When an interstitial nitrogen atom paired with a substitutional sulfur atom on the ruthenium site in Ru [No. 194] (96-site supercell, pair distance 3.66 Å, no shared host neighbors, N coordinated to 6 Ru) is calculated with DFT (r2SCAN), the S off-site displacement is 0.51 Å.